Computed values

When a C atom (bonded to 3 H and Al; C-Al 1.98 Å) of intact adsorbed AlMe2Cl on hydroxylated m-HfO2(-111) slab with 2.3 singly coordinated and 2.3 bridge-bonded OH groups per nm² of surface (adsorbed at an areal density of 0.76/nm²) is calculated with r2SCAN ΔSCF on r2SCAN+rVV10 geometries (remark: not checked against measurements), the core-level C 1s binding-energy shift (relative to C bonded to 3 H and Al in gaseous AlMe2Cl) is -1.58 eV, the initial-state part of the C 1s shift (relative to C bonded to 3 H and Al in gaseous AlMe2Cl) is -0.23 eV and the final-state (screening) part of the C 1s shift (relative to C bonded to 3 H and Al in gaseous AlMe2Cl) is -1.35 eV. When a C atom (in a molecule with no bond to the surface; bonded to 2 H, C and Si) of intact adsorbed (3-aminopropyl)triethoxysilane on amorphous SiO2 with 4.1 OH per nm² (coverage 0.69 per nm²) is calculated with PBEsol ΔSCF on r2SCAN+rVV10 geometries (remark: not checked against measurements; one small patch, and a learned potential made the glass; the surface is metastable, as it has a lower form), the core-level C 1s binding-energy shift (relative to C bonded to 2 H, C and Si in gaseous APTES) is 0.55 eV. We ran r2SCAN ΔSCF on r2SCAN+rVV10 geometries on a C atom (bonded to 3 H and N; one of 8 alike) of intact adsorbed Hf(NMe2)4 on clean Mo(110) (adsorbed at an areal density of 0.89/nm²) (remark: not checked against measurements; the hole is probably overscreened in this small cell; a charge-transfer final state, so the main line may lie higher) and found that its core-level C 1s binding-energy shift (relative to C bonded to 3 H and N in gaseous Hf(NMe2)4, after adding the adsorbate-free surface's work function) is 0.24 eV and its final-state (screening) part of the C 1s shift (relative to C bonded to 3 H and N in gaseous Hf(NMe2)4, after adding the adsorbate-free surface's work function) is -1.52 eV. We ran RPBE ΔSCF on r2SCAN+rVV10 geometries on a C atom (bonded to 2 H, C and S) of intact adsorbed BuSH on (2×2)-O/Ru(0001) (0.25 ML, hcp hollow) (adsorbed at an areal density of 0.99/nm²) (remark: not checked against measurements) and found that its core-level C 1s binding-energy shift (relative to C bonded to 2 H, C and S in gaseous BuSH, after adding the adsorbate-free surface's work function) is -1.30 eV. We ran r2SCAN ΔSCF on r2SCAN+rVV10 geometries on a C atom (bonded to O and Cr; one of 5 alike) of intact adsorbed Cr(CO)6 on p(2×2) asymmetric-dimer reconstruction of clean Si(100) (adsorbed at an areal density of 0.85/nm²) (remark: not checked against measurements; less sure, as electrons probably drifted into a level that the hole pulls down) and found that its core-level C 1s binding-energy shift (relative to C bonded to O and Cr in gaseous Cr(CO)6) is -1.61 eV and its final-state (screening) part of the C 1s shift (relative to C bonded to O and Cr in gaseous Cr(CO)6) is -1.69 eV. We ran PBEsol ΔSCF on r2SCAN+rVV10 geometries on a C atom (bonded to 4 C) of intact adsorbed tBuCOOH on non-crystalline Al2O3 carrying 7.2 OH per nm² of surface (adsorbed at an areal density of 0.90/nm²) (remark: not checked against measurements; one small patch, and a learned potential made the glass; the surface is metastable, as it has a lower form) and found that its core-level C 1s binding-energy shift (relative to C bonded to 4 C in gaseous tBuCOOH) is -0.08 eV. When a C atom (bonded to 4 Si at 1.82 to 1.88 Å; 1.8 Å from the defect's centre; 2.3 Å into the 4H-SiC from the interface) at a Si dangling bond (backed by three C) (charge 0; spin moment 1 μB; 0.8 Å into the 4H-SiC from the interface) in a stack of SiO2-covered 4H-SiC(11-20) is calculated with PBEsol ΔSCF on HSE06 geometries (remark: atoms' shifts narrowly missed their lab check; one small model of the interface; the mean of any spin-split line), the core-level C 1s binding-energy shift (relative to the mean line inside the 4H-SiC without the defect) is -0.13 eV. When a C atom (bonded to 2 H and 2 C; one of 2 alike) of intact adsorbed trimethyl(pyrrolidino)silane on bare TiN (100) substrate (adsorbed at an areal density of 0.86/nm²) is calculated with PBEsol ΔSCF on r2SCAN+rVV10 geometries (remark: not checked against measurements; the hole is probably overscreened in this small cell), the core-level C 1s binding-energy shift (relative to C bonded to 2 H and 2 C in gaseous SiMe3(NC4H8), after adding the adsorbate-free surface's work function) is -1.18 eV. We ran r2SCAN ΔSCF on r2SCAN+rVV10 geometries on a C atom (in C4H8O; bonded to 2 H and 2 C; one of 2 alike) of reacted butanal (turned into C4H10NO (with NH2 from the slab, on Si)) on β-Si3N4(0001) with 6.0 NH2 and 6.0 NH per nm² (coverage 0.67 per nm²) (remark: not checked against measurements; other products may be lower) and found that its core-level C 1s binding-energy shift (relative to C bonded to 2 H and 2 C in gaseous butanal, 1.52 and 1.52 Å from its heavy neighbours) is -1.58 eV, its initial-state part of the C 1s shift (relative to C bonded to 2 H and 2 C in gaseous butanal, 1.52 and 1.52 Å from its heavy neighbours) is -0.47 eV and its final-state (screening) part of the C 1s shift (relative to C bonded to 2 H and 2 C in gaseous butanal, 1.52 and 1.52 Å from its heavy neighbours) is -1.11 eV. We ran RPBE ΔSCF on r2SCAN+rVV10 geometries on a C atom (bonded to H, O and 2 C) of intact adsorbed iPrOH on bare CoSi2(111), ending in a Si-Co-Si trilayer (coverage 0.91 per nm²) (remark: not checked against measurements) and found that its core-level C 1s binding-energy shift (relative to C bonded to H, O and 2 C in gaseous iPrOH, after adding the adsorbate-free surface's work function) is -0.32 eV.